{"formula": "Hg₂In₂Sr", "sg": "I4/mmm", "xc": "phonons alone in r2SCAN, at 300 K", "electron MFP at 300 K from r²SCAN [nm]": 7.3}
{"formula": "ThIr2Ge2", "sg": "P4/nmm", "xc": "phonons alone in r2SCAN, at 300 K", "electron MFP at 300 K from r²SCAN [nm]": 2.9}